Computed values

Ag2O (Ibam) | r²SCAN | electron effective mass along c 0.66 m0 | electron effective mass along the a axis 0.97 m0 | electron effective mass along b 0.99 m0; vs experiment: Ag2O (Pn-3m): electron mass = 0.7 m_e
ordered HfTe₀.₅Se₁.₅ (P-3m1, No. 164) | r2SCAN+rVV10 | electron eff. mass (ab plane) 0.30 m0 | electron effective mass along c 0.72 m0
Cs₂O₁₂SrV₄ (P4/mmm, No. 123) | r²SCAN | electron eff. mass (ab plane) 3.4 m0 | electron effective mass along c 3.1 m0
C9H6BrNO (P21/c) | r2SCAN+rVV10 | m_e* along [101] 1.9 m0 | electron effective mass at 24° from the c axis 21 m0 | electron effective mass along b 27 m0
BiSF (P63/mmc) | r²SCAN | electron eff. mass (ab plane) 0.23 m0 | electron effective mass along c 7.5 m0
Ba3WO5Cl2 (Cmcm) | r²SCAN | electron effective mass along the a axis 1.6 m0 | electron effective mass along c 2.1 m0
BaOTeZn (P6₃mc, No. 186) | r2SCAN+rVV10 | electron eff. mass (ab plane) 0.17 m0 | electron effective mass along c 0.56 m0
Cl₈Li₅V (Cmmm, No. 65) | r2SCAN+U | electron effective mass along the a axis 5.1 m0
Ba₂ClISe (P3m1, No. 156) | r2SCAN+rVV10 | electron eff. mass (ab plane) 0.82 m0 | electron effective mass along c 0.40 m0
Gd3SbO3 (C2/m) | r²SCAN | electron effective mass at 11° from the c axis 1.4 m0 | electron effective mass along b 3.9 m0 | electron effective mass at 11° from the normal to the bc plane 4.7 m0
AlAs₃Si (Pnma, No. 62) | r²SCAN | electron effective mass along the a axis 0.21 m0 | electron effective mass along c 0.29 m0 | electron effective mass along b 0.37 m0
BaLa₃Mn₄O₁₀ (Cc, No. 9) | r2SCAN+U | electron effective mass along c 1.8 m0 | electron effective mass along b 2.3 m0
CClNp (C2/m, No. 12) | r2SCAN+rVV10 | electron effective mass along the a axis 0.98 m0 | electron effective mass along b 1.1 m0
Ba₂Cr₂LaO₈Ta (P4/mmm, No. 123) | r2SCAN+U | electron eff. mass (ab plane) 0.31 m0
CDyN₂O₂Tm (P3m1, No. 156) | r²SCAN | electron eff. mass (ab plane) 0.59 m0 | electron effective mass along c 1.2 m0
Na2CuInF7 (Pnma) | r²SCAN | electron effective mass along b 6.8 m0 | electron effective mass along the a axis 48 m0